Simulation summary

Task: estimate the revPBE result for Cu2ClBr in R-3m.
Answer: calculated bandgap energy 0.36 eV

Task: estimate the PET-MAD-S 1.6 (machine-learned potential) result for In2BSb3 in Imm2 (-2.4% uniaxial strain along [001]).
Answer: volume per atom 28.0 A^3/atom

Q: What does LAK give for RbCuPb2Cl6 in P4/mmm (remark: doubtful: it includes the strain energy of another functional's geometry)?
A: The ΔEf is -1.11 eV/atom.

Task: estimate the GGA-PBEsol result for potassium yttrium tetrafluoride in R-3m.
Answer: modulus of rigidity (Hill average) 29.55 GPa, Hill-averaged Young's modulus 75.09 GPa, elastic stiffness coefficient c11 110.3 GPa, elastic stiffness coefficient c12 47.84 GPa and elastic stiffness coefficient c13 29.64 GPa